{"compound": "monoclinic potassium pentaselenide (K2Se5)", "space_group": "C2/m", "system": "(110) face, 12.3 Å thick", "method": "HSE06", "surface energy [J/m²]": 0.11}
{"compound": "(11-20)-oriented trigonal PbRu2O6 surface", "space_group": "P-31m", "system": "10.5 Å thick", "method": "r2SCAN", "surface energy [J/m²]": 0.69}